First-principles data

formula; space group; system; theory; result; measured
anatase TiO2; I41/amd; -0.5% biaxial strain in the (110) plane; PBEsol; "a-axis length 3.774 angstrom; unit-cell parameter c 9.516 angstrom; calculated density 3.914 g/cc; ⟨dNN⟩ 1.929 angstrom; minimum distance from O to its nearest neighbors 1.929 angstrom; longest O–X distance (X = first-shell neighbor) 1.981 angstrom"; unstrained TiO2 (anatase, I41/amd): a = 3.776, c = 9.486 Å, density = 3.9 g/cm³ (specific gravity)
ordered Hf0.75Zr0.25Se0.75S0.25Te; Cm, No. 8; -; PBE+D3(BJ); "a-axis length 26.35 angstrom; length of lattice vector b 3.778 angstrom; unit-cell parameter c 6.551 angstrom; calculated density 7.379 g/cc; ⟨dNN⟩ 2.701 angstrom; lattice parameter β (conventional cell) 104.0 degrees"; -